First-principles data

Calculations on a Zn substitutional on Si in 4H-CSi in P6₃mc, No. 186 (4H, hex. Si site, net charge -1, 1 unpaired spin, 1E+20 defects/cc, excl. free-carrier scattering, orientation avg.) with HSE06 (partly with r2SCAN force constants) + T-matrix and Boltzmann transport (remark: the same calculation in r2SCAN missed its lab check on dopants that give free carriers; leaves out scattering by the defect's spin or reorientation; rough, as its electronic state depends on the k-points) yield a lattice thermal conductivity at 300 K with defect scattering from the mass difference only of 265 W m-1 K-1. Calculations on S on O's site in alpha-Ga2O3 in R-3c (neutral, averaged over directions) with HSE06 (partly with r2SCAN force constants) + T-matrix and Boltzmann transport (remark: the same calculation in r2SCAN missed its lab check) yield a κ_L at 300 K with 1 × 10¹⁷ defects/cm³ of 14.7 W m-1 K-1, a κ_L at 300 K with 1 × 10¹⁸ defects/cm³ of 14.7 W m-1 K-1, a lattice thermal conductivity at 300 K for a defect concentration of 1 × 10¹⁹ cm⁻³ of 14.5 W m-1 K-1, a lattice thermal conductivity (LTC) with 1 × 10^20 defects/cm^3 at T = 300 K of 13.2 W m-1 K-1 and a phonon thermal conductivity at 300 K and a defect density of 1 × 10²¹ cm⁻³ of 8.61 W m-1 K-1. Calculations on a Pb substitutional on In in GaInO₄Zn in R3m, No. 160 (modeled as ordered, 1 x 10^20 defects per cm^3 of charge +1, ignoring phonon scattering by free carriers, mean over all directions) with HSE06 (partly with r2SCAN force constants) + T-matrix and Boltzmann transport (remark: the same calculation in r2SCAN missed its lab check on dopants that give free carriers; the defect's scattering is probably a little low; the real, disordered material conducts heat much less well) yield a κ_lat at 300 K with boundary scattering (L = 20 nm) of 5.42 W m-1 K-1, a κ_lat at 300 K with boundary scattering (L = 100 nm) of 9.35 W m-1 K-1 and a κ_lat at 300 K with boundary scattering (L = 1000 nm) of 15.3 W m-1 K-1. Calculations on an Ir substitutional on Al in AlN (1 × 10^20 defects per cm^3, each with charge -1 and 3 unpaired electrons, no phonon scattering by free carriers) with r2SCAN + T-matrix and Boltzmann transport (remark: this method missed its lab check on dopants that give free carriers; the defect's scattering is probably a little low; leaves out scattering by the defect's spin or reorientation) yield a κ_lat perpendicular to c at 300 K of 109 W m-1 K-1 and a phonon thermal conductivity parallel to the c-axis at T = 300 K of 119 W m-1 K-1.